Calculated properties

Task: estimate the PBE result for Ba1 Ca1 O6 Zr2 (Amm2) (remark: doubtful: it includes the strain energy of another functional's geometry).
Answer: formation energy -3.34 eV per atom